Simulation summary

α-cristobalite SiO<sub>2</sub>(101) with a surface NH<sub>2</sub> density of 4.9 nm⁻², reaction N-H* + MoCl5 → N-MoCl4* + HCl, in-plane cell area 1.63 nm², pressure of the gas 10 Pa / transition-state theory on r2SCAN+rVV10 (remark: not checked against measurements; the adsorbed by-product has given its proton to another atom; the slab has a lower form; the surface is metastable, as it has a lower form) / k<sub>B</sub> T² d ln k<sub>des</sub>/dT for the gaseous product at 250 °C: 0.76 eV / log10 of the product desorption prefactor in s⁻¹ (250 °C): 16.6 / base-10 logarithm of the product desorption rate constant in s⁻¹ at 250 °C: 9.3
amorphous HfO<sub>2</sub> with 6.7 OH/nm², reaction O-H* + SiH4 → O-SiH3* + H2, in-plane cell area 1.19 nm², pressure of the gas 10 Pa / transition-state theory on optB88-vdW//r2SCAN+rVV10 (remark: not checked against measurements; one patch of a glass that a learned potential made) / k<sub>B</sub> T² d ln k<sub>des</sub>/dT for the gaseous product at 250 °C: 0.01 eV / base-10 logarithm of the product desorption rate constant in s⁻¹ at 250 °C: 12.6
amorphous Si3N4 with 4.3 NH2 and 4.3 NH per nm², reaction N-H* + HfCp2Cl2 → N-Hf(C5H5)2Cl* + HCl (HfCp2Cl2 = dichlorobis(cyclopentadienyl)hafnium), 1.16 nm² cell, gas at 10 Pa / transition-state theory on rev-vdW-DF2//r2SCAN+rVV10 (remark: not checked against measurements; its edge-sharing tetrahedra may be unusually reactive; one patch of a glass that a learned potential made; the adsorbed by-product has given its proton to another atom; the slab has a lower form) / k<sub>B</sub> T² d ln k<sub>des</sub>/dT for the gaseous product at 250 °C: 1.11 eV / base-10 logarithm of the product desorption rate constant in s⁻¹ at 250 °C: 5.9
amorphous Al<sub>2</sub>O<sub>3</sub> with 7.2 OH/nm², reaction [C4H4N]* + MoCl5 → Cl* + [C4H4N]MoCl4 at a full inhibitor layer of pyrrole (bound by pyrrole + OH* → C4H4N* + H2O; 2.7 per nm²), less one molecule per cell,, in-plane cell area 1.11 nm², pressure of the gas 10 Pa / transition-state theory on optB88-vdW//r2SCAN+rVV10 (remark: not checked against measurements; in the adsorbed product the ligand only bridges to the surface; one patch of a glass that a learned potential made; the slab has a lower form; with estimated vibrations) / k<sub>B</sub> T² d ln k<sub>des</sub>/dT for the gaseous product at 400 °C: 1.13 eV / base-10 logarithm of the product desorption rate constant in s⁻¹ at 400 °C: 10.1